DFT results

an N vacancy near the interface of Al2O3 on GaN(0001), 0.9 Å into the GaN from interface 2, the N face, (000-1), of GaN against Al2O3, at a site bonded to 1 Al + 3 Ga
functional: HSE06 hybrid DFT
remark: one site in one model; one charge is only metastable; this method missed its lab check
defect level above the GaN VBM for a change of charge from +1 to 0 with atoms frozen in the initial-state geometry: 3.91 eV
reorganization energy in the final charge state, q = +1 → 0: 0.48 eV
defect level above the GaN VBM for a change of charge from 0 to +1 with atoms frozen in the initial-state geometry: 2.71 eV
reorganization energy in the final charge state, q = 0 → +1: 0.72 eV
offset ΔQ of the potential energy minima in the configuration coordinate diagram, +1/0: 2.5 amu^½ Å

N vacancy near the interface of Si3N4 on the polar faces of GaN, 1.4 Å into the amorphous Si3N4 from interface 2, the N face, (000-1), of GaN against Si3N4, at a site bonded to 3 Si
functional: HSE06 hybrid DFT
remark: one site in one model; a metastable level; not converged with the cell's size; this method missed its lab check; includes rebonding
defect level above the GaN VBM for a change of charge from 0 to -1 with atoms frozen in the initial-state geometry: 4.04 eV
reorganization energy in the final charge state, q = 0 → -1: 1.83 eV
defect level above the GaN VBM for a change of charge from -1 to 0 with atoms frozen in the initial-state geometry: 0.84 eV
reorganization energy in the final charge state, q = -1 → 0: 1.36 eV
offset ΔQ of the potential energy minima in the configuration coordinate diagram, 0/-1: 7.0 amu^½ Å

vacant N site close to the coherent, pseudomorphic Al0.25Ga0.75N/GaN(0001) interface, 1.0 Å into the Al0.25Ga0.75N from interface 1, the Ga face, (0001), of GaN against Al0.25Ga0.75N, at a site bonded to 4 Ga
functional: HSE06 hybrid DFT
remark: one site in one model; this method missed its lab check
defect level above the GaN VBM for a change of charge from 0 to -1 with atoms frozen in the initial-state geometry: 3.90 eV
reorganization energy in the final charge state, q = 0 → -1: 0.70 eV
defect level above the GaN VBM for a change of charge from -1 to 0 with atoms frozen in the initial-state geometry: 2.44 eV
reorganization energy in the final charge state, q = -1 → 0: 0.76 eV
offset ΔQ of the potential energy minima in the configuration coordinate diagram, 0/-1: 2.9 amu^½ Å

interstitial H near the interface of SiO2 on GaN(1-100), 5.7 Å into the GaN from interface 1, bonded to 1 Ga + 1 N at charge +1, bonded to 3 Ga at charge -1
functional: HSE06 hybrid DFT
remark: one site in one model; a metastable level; the H stays a proton, with its electrons on the stack's own atoms; this method missed its lab check; includes rebonding
defect level above the GaN VBM for a change of charge from -1 to 0 with atoms frozen in the initial-state geometry: 1.10 eV
reorganization energy in the final charge state, q = -1 → 0: 1.09 eV
offset ΔQ of the potential energy minima in the configuration coordinate diagram, 0/-1: 6.5 amu^½ Å